DFT results

DFT (PBE) run on MnAg2TeO6 (R-3) finished: density = 7.10 g/cm³, energy above competing phases = 204 meV/atom, cohesive energy = 3.72 eV/atom
PBE+U run on Mn4Cu3CaO12 (Im-3) finished: density = 5.26 g/cm³, states at Fermi level = 0.21 per eV per atom
r²SCAN+rVV10 run on Ru2CuNaO6 (C2/m) finished: density = 5.08 g/cm³, energy above competing phases = 112 meV/atom, cohesive energy = 4.72 eV/atom, states at Fermi level = 0.31 per eV per atom
r²SCAN+rVV10 run on ThTeCl2 (Cmc2_1) finished: density = 5.88 g/cm³, energy above competing phases = 69 meV/atom, cohesive energy = 4.95 eV/atom
r2SCAN meta-GGA run on PdK3O3 (P-1) finished: density = 3.61 g/cm³, energy above competing phases = 11 meV/atom, cohesive energy = 3.34 eV/atom
r2SCAN meta-GGA run on Ga4Ni5 (R-3), no spin finished: density = 8.99 g/cm³, cohesive energy = 4.19 eV/atom, states at Fermi level = 0.52 per eV per atom